Within GGA-PBEsol, BiLiNa3Cs2As in Pm is found to have an average volume per atom of 34.7 Å3/atom.

Within GGA-PBEsol, Al4Ir in R-3m is found to have an average volume per atom of 15.3 Å3/atom.

Sn3InAg4Sb4 in Pm was studied in AM05, where its average volume per atom equals 23.1 Å3/atom.

GaPSSe3 in P1 was studied in HSE, where its average volume per atom equals 26.2 Å3/atom.

Sr2AuAs in R-3m was studied in rMS-RPBEl, where its average volume per atom equals 34.3 Å3/atom.

Within r²SCAN+D3(BJ), In3GaSe2S2 in R3m (+3% uniaxial strain along [11-20]) is found to have an average volume per atom of 27.0 Å3/atom.

Al4N3P in P-43m (pressure: 8 GPa) was studied in r²SCAN, where its average volume per atom equals 12.0 Å3/atom.

Within PET-OMAD-S (machine-learned potential), B2PAs in I-42d (+1.6% biaxial strain parallel to (100)) is found to have an average volume per atom of 12.8 Å3/atom.

Ru4ZrMg in F-43m was studied in HSE, where its average volume per atom equals 15.7 Å3/atom.

Within r²SCAN+SOC, InLaSi2 in P-3m1 (-4.5% biaxial strain parallel to (11-20)) is found to have an average volume per atom of 22.7 Å3/atom.

TlNaS3 in Cm was studied in r²SCAN, where its average volume per atom equals 26.2 Å3/atom.

ScPtCu in Cmcm was studied in r²SCAN+rVV10, where its average volume per atom equals 16.2 Å3/atom.